DFT results

- Sr2CoGaO5 in Cmc21: r²SCAN+U shifted to the HSE06 gap direct optical absorption onset E_onset at 1 μm⁻¹ 3.34 eV, computed absorption onset relative to the band gap 0.11 eV, direct optical absorption onset E_onset at 10 μm⁻¹ 3.82 eV, α_direct at λ = 589 nm 0.00 per μm, theoretical maximum power conversion efficiency of a 0.5 μm thick solar cell from direct absorption 1.9 %
- Mg₂NaCs₂H₇ in I4/mmm: r²SCAN+rVV10 shifted to the HSE06 gap direct optical absorption onset E_onset at 1 μm⁻¹ 4.06 eV, computed absorption onset relative to the band gap 0.03 eV, direct optical absorption onset E_onset at 10 μm⁻¹ 4.74 eV, α_direct at λ = 589 nm 0.00 per μm, theoretical maximum power conversion efficiency of a 0.5 μm thick solar cell from direct absorption 0.0 %
- LiTlPtF6 in P-31c: r²SCAN shifted to the HSE06 gap direct optical absorption onset E_onset at 1 μm⁻¹ 4.18 eV, computed absorption onset relative to the band gap 0.04 eV, direct optical absorption onset E_onset at 10 μm⁻¹ 4.29 eV, α_direct at λ = 589 nm 0.00 per μm, theoretical maximum power conversion efficiency of a 0.5 μm thick solar cell from direct absorption 0.0 %
- WB₂O₆ in C2/m: r²SCAN+rVV10 shifted to the HSE06 gap direct optical absorption onset E_onset at 1 μm⁻¹ 4.07 eV, computed absorption onset relative to the band gap 1.10 eV, direct optical absorption onset E_onset at 10 μm⁻¹ 4.46 eV, α_direct at λ = 589 nm 0.00 per μm, theoretical maximum power conversion efficiency of a 0.5 μm thick solar cell from direct absorption 0.2 %